First-principles data

Crystal & Space group & System & Method & Result \\
\hline
HfZr2Pd4As4 & P1 & neutral Zr interstitial, 33-atom cell & r2SCAN meta-GGA & near-Fermi-level density of states (DOS, window half-width ≈ 0.4 eV) 0.383 states/eV per atom \\
trigonal PtTe$_2$ (platinum ditelluride) & #164 & Hf$_{Pt}$ defect, site fraction 1/9 & r2SCAN meta-GGA & near-Fermi-level density of states (DOS, window half-width ≈ 0.4 eV) 0.348 states/eV per atom \\
tetragonal Y$_2$NiZn$_7$ & #115 & Zn$_{i}^{0}$ defect, 30-atom supercell & AM05 & near-Fermi-level density of states (DOS, window half-width ≈ 0.4 eV) 0.553 states/eV per atom \\
YTaN2 & R-3m & S substituting for N, 1 in 14 & HSE06 hybrid DFT & near-Fermi-level density of states (DOS, window half-width ≈ 0.4 eV) 0.256 states/eV per atom \\
Cu4ZnAl3 & Pmma & In substituting for Al (site 1 of 3), 1 in 12 & r2SCAN meta-GGA & near-Fermi-level density of states (DOS, window half-width ≈ 0.4 eV) 0.200 states/eV per atom \\
HfPd & Cmcm & - & r2SCAN+SOC & near-Fermi-level density of states (DOS, window half-width ≈ 0.4 eV) 0.598 states/eV per atom \\
orthorhombic CaZn$_2$Sb$_2$ & #38 & Sn$_{Sb}$ defect (8-fold site), site fraction 1/12 & v2-sregTM & near-Fermi-level density of states (DOS, window half-width ≈ 0.4 eV) 0.206 states/eV per atom \\
monoclinic ordered MgSe$_{0.5}$S$_{2.5}$ & #15 & - & rMGGAC & near-Fermi-level density of states (DOS, window half-width ≈ 0.4 eV) 0.343 states/eV per atom \\
tetragonal TaMo$_2$ & #139 & Pb$_{Mo}$ defect, site fraction 1/18 & HSE12s & near-Fermi-level density of states (DOS, window half-width ≈ 0.4 eV) 0.480 states/eV per atom \\
hexagonal TiMoAlN & #186 & - & optB88-vdW & near-Fermi-level density of states (DOS, window half-width ≈ 0.4 eV) 0.603 states/eV per atom \\
L12 TiPt3 & Pm-3m & Y substituting for Pt, 1 in 24 & GGA-PBEsol & near-Fermi-level density of states (DOS, window half-width ≈ 0.4 eV) 0.685 states/eV per atom \\
AlB2-type ScB2 & P6/mmm & Se substituting for B, 1 in 16 & r2SCAN+SOC & near-Fermi-level density of states (DOS, window half-width ≈ 0.4 eV) 0.245 states/eV per atom \\
monoclinic HfSnS$_2$Te$_2$ & #8 & v$_{Sn}^{0}$ defect (next to 2 S and 4 Te), 36-atom supercell & GGA-PBEsol & near-Fermi-level density of states (DOS, window half-width ≈ 0.4 eV) 0.305 states/eV per atom \\
tetragonal Ti$_2$PdAl$_8$ & #123 & Mg$_{Ti}$ defect, site fraction 1/8 & r2SCAN-L & near-Fermi-level density of states (DOS, window half-width ≈ 0.4 eV) 0.455 states/eV per atom \\
monoclinic ordered Ta$_{1.25}$Nb$_{0.75}$C & #8 & v$_{C}^{0}$ defect (next to 3 Nb and 3 Ta), 36-atom supercell & MS-PBEl & near-Fermi-level density of states (DOS, window half-width ≈ 0.4 eV) 0.418 states/eV per atom \\
tetragonal Ti$_4$RhCo & #123 & Rh$_{Co}^{0}$ defect, 24-atom supercell & r2SCAN meta-GGA & near-Fermi-level density of states (DOS, window half-width ≈ 0.4 eV) 0.696 states/eV per atom; near-E$_F$ spin polarization 5.72 % \\
tetragonal Zn$_2$AlTe$_4$ & #111 & Sn$_{Al}$ defect, site fraction 1/4 & HSE06 hybrid DFT & near-Fermi-level density of states (DOS, window half-width ≈ 0.4 eV) 0.482 states/eV per atom \\
monoclinic Cu$_2$SnTe$_3$ & #8 & As$_{Sn}$ defect, site fraction 1/5 & GGA-PBEsol & near-Fermi-level density of states (DOS, window half-width ≈ 0.4 eV) 0.275 states/eV per atom \\
monoclinic Ti$_5$Ta$_3$C$_4$ & #8 & Si$_{C}$ defect (next to 2 Ta and 4 Ti), site fraction 1/8 & r2SCAN+SOC & near-Fermi-level density of states (DOS, window half-width ≈ 0.4 eV) 0.610 states/eV per atom \\
hexagonal URhAl & #189 & Ru$_{Rh}$ defect (next to 6 Al and 3 U), 16.7% Ru-doped & r2SCAN meta-GGA & near-Fermi-level density of states (DOS, window half-width ≈ 0.4 eV) 1.076 states/eV per atom; near-E$_F$ spin polarization 40.67 %; net spin magnetic moment per cell 12.86 μ_B; highest spin magnetic moment among all atomic sites 2.105 μ_B \\
tetragonal LaScGa$_2$ & #123 & Hf$_{La}$ defect, site fraction 1/8 & HSE06 hybrid DFT & near-Fermi-level density of states (DOS, window half-width ≈ 0.4 eV) 0.447 states/eV per atom \\
rhombohedral SrZn$_2$In & #160 & B$_{i}^{0}$ defect, 32-atom supercell & GGA-PBEsol & near-Fermi-level density of states (DOS, window half-width ≈ 0.4 eV) 0.475 states/eV per atom \\
tetragonal Cu$_3$Al & #139 & Pd$_{Cu}$ defect (site 2 of 2), 6.67% Pd-doped & GGA-PBEsol & near-Fermi-level density of states (DOS, window half-width ≈ 0.4 eV) 0.309 states/eV per atom \\
Y3Ru3Ga8 & C2/m & Pt substituting for Ru (4-fold site), 1 in 6 & optB88-vdW & near-Fermi-level density of states (DOS, window half-width ≈ 0.4 eV) 0.503 states/eV per atom \\